According to RPBE, trigonal AlBNP (space group P3m1) has a hole mass (harmonic mean over directions) of 0.399 m_e. According to r2SCAN+rVV10, rhombohedral BaCaNCl (space group R3m) (remark: doubtful) has a hole mass (harmonic mean over directions) of 4.410 m_e. According to PBE, InGaSeS (space group P21) (2 + 2 superlattice) has a hole mass (harmonic mean over directions) of 0.442 m_e. According to PBE, trigonal cesium platinum carbide Cs2PtC2 (space group P-3m1) (remark: doubtful) has a hole mass (harmonic mean over directions) of 0.401 m_e. At the LDA level, Sn4SSeTe2 (space group Pm) shows a hole mass (harmonic mean over directions) of 0.198 m_e, a shear modulus (Hill average) of 22.68 GPa, a Young's modulus (Hill average) of 57.25 GPa, a highest zone-centre vibration of the computed cell of 240.5 cm⁻¹ and a Poisson's ratio (Hill average) of 0.262. At the PBEsol level, orthorhombic indium aluminum gallium nitride InAlGaN3 (space group Pmm2) (m/n superlattice, m = 2, n = 2) shows a hole mass (harmonic mean over directions) of 0.372 m_e. At the LDA level, rhombohedral ordered KCl0.5Br0.5 (space group R-3m) shows a hole mass (harmonic mean over directions) of 1.374 m_e. According to PBEsol, trigonal Sn2SiGeC4 (space group P3m1) (m/n superlattice, m = 1, n = 1) has a hole mass (harmonic mean over directions) of 0.391 m_e. According to GLLB-SC, tetragonal ordered Al0.5Ga0.5P (space group P-4m2) (m/n superlattice, m = 2, n = 2) has a hole mass (harmonic mean over directions) of 0.312 m_e. According to LDA, LaYBr6 (space group P-6) has a hole mass (harmonic mean over directions) of 0.804 m_e. According to PBE, chalcopyrite CuAlSe2 (space group I-42d) has a hole mass (harmonic mean over directions) of 0.334 m_e. At the AM05 level, orthorhombic ordered AlP0.75As0.25 (space group Amm2) shows a hole mass (harmonic mean over directions) of 0.302 m_e.